Simulation summary

gaseous Ge(vinyl)2, name: divinylgermanium
functional: ωB97M-V//ωB97X-D3(BJ)
Ge 4p share of the orbital emptied by vertical ionization: 48 %
Ge 4s share of the orbital emptied by vertical ionization: 21 %
C 2p share of the orbital emptied by vertical ionization: 17 %
H 1s share of the orbital emptied by vertical ionization: 8 %
root-mean-square radius of the orbital emptied by vertical ionization: 1.8 Å